PBEsol on HSE06 geometries gives N on O's site next to Ta on Hf's site in monoclinic HfO2 (space group P21/c) (charge -1, spin 1/2, on the O site with 4 Hf at a mean 2.20 Å, about C1 symmetry, nucleus: Ta with 6 O at 2.05 to 2.24 Å and 1 N at 2.12 Å, part of the defect and with the most spin) (remark: transition-metal guests' couplings missed their lab check; the orbital term is left out, and may be large; the isotropic part lacks core polarization) an A_dip(¹⁸¹Ta) (A∥ = A_iso + 2A_dip) of -51.3 MHz.

transition-state theory with Eckart tunneling on PW6B95-D3(BJ)//ωB97X-D3(BJ) gives the vapor-phase ligand metathesis of ScBr3 with SiF4 giving ScBr2F and SiBrF3 (remark: not checked against measurements; part of the path wasn't followed, so the barrier may be higher) a log10 of the bimolecular rate constant in cm³/(molecule·s) at 100 °C (high-pressure limit) of -15.8, a log10 of the bimolecular rate constant in cm³/(molecule·s) at 200 °C (high-pressure limit) of -15.4, a log10 of the bimolecular rate constant in cm³/(molecule·s) at 300 °C (high-pressure limit) of -15.2 and a log10 of the bimolecular rate constant in cm³/(molecule·s) at 400 °C (high-pressure limit) of -15.0.

dielectric-dependent r2SCAN hybrid on r2SCAN geometries predicts that Si-site Ga impurity at the Lomer edge dislocation with C core in silicon carbide (SiC) (space group F-43m) (Burgers vector 1/2⟨110⟩, line along ⟨110⟩, glide plane (001), core structure: 5/7 ring, one defect per 12.3 Å of line) (remark: the same calculation in r2SCAN missed its lab check in Si; the crystal between the cell's cores is strongly sheared) has an Eb to the dislocation (q = -1, Eb > 0 attractive) of 1.35 eV.

GGA-PBEsol gives the band of the O-H stretch of OH bonded to Si (the higher in wavenumber of 2 such; one mode per cell) at the reacting site after the step O-SiMe3* + Al2Me6 → O-Al2Me5* + SiMe4 (earlier: SiMe3(NMe2) binds at O-H and loses NMe2 as HNMe2) on SiO2(101) (α-cristobalite, 4.9 single silanols/nm²) (1.6 nm² cell) (remark: the product may have lower forms) an average length of the stretching bonds of 0.970 Å.

rev-vdW-DF2 gives the reaction RuCl4* → RuCl3* + Cl* on Ru(0001) precovered with 4.9 C2H5 per nm² (1.02 nm² cell) (remark: the layer has a lower arrangement that the search missed; the barrier may be too high, as the path starts above the reactants' lowest state; the layer rearranges into a higher form than its reference, and a lower one may exist; the search may have missed a lower arrangement of the layer) a TS Ru···Cl distance (bond cleavage) of 2.83 Å, a modulus of the imaginary harmonic frequency of the transition structure on a rigid slab of 89 cm⁻¹, a Bader charge on the adsorbate in the transition state (net) of -1.28 e and a zero-point energy contribution to the forward activation barrier of -0.01 eV.

r2SCAN meta-GGA predicts that Ru at the bcc Mo Σ11 (113)[1-10] symmetric tilt boundary (one solute atom per 0.99 nm²) (remark: only its sign was checked against measurements) has a solute-induced change in the work of separation per solute atom in the Rice-Wang model, lowest-energy site on either fracture surface (negative = embrittling) of 0.11 eV and a W_sep(segregated) − W_sep(clean), solute at the lowest-energy site on either fracture surface of 0.02 J/m2.

HSE06 hybrid DFT gives interstitial nitrogen (N_{i}) diffusion in calcium fluoride (CaF2) (space group Fm-3m) (path: the lowest for long-range travel, charge +1) (remark: the supercell may bias an open shell's anisotropy; not checked against measurements) a strain derivative of the migration barrier for biaxial strain in the (001) plane (tensile positive) of 3 meV/%, a minimum strain derivative of the migration barrier over orientations, uniaxial stress along [110] (tensile strain positive) of -18 meV/% and a max. dE_m/dε over orientations (uniaxial stress ∥ [110], tensile ε > 0) of 20 meV/%.

rev-vdW-DF2//r2SCAN+rVV10 predicts that the etch step *AlF + HCl(g) → *AlF-Cl + H (on 1 N), where Cl is shared with Al (HCl splitting its H-Cl bond) on AlN(0001) at 0.75 monolayer F coverage (per outermost Al atom) (at a site with one Al that starts bonded to F at 1.67, N at 1.91, N at 1.93 and N at 1.93 Å, 1.00 nm² cell) (remark: not checked against measurements; a higher saddle may lie on the way; a lower path may exist; the molecule first splits at other atoms; the polar slab has an unscreened field; the saddle covers only a later part of the step) has an intrinsic activation barrier (referenced to the adsorbed reactants) of 1.33 eV and a barrier height relative to the separated reactants of 0.37 eV.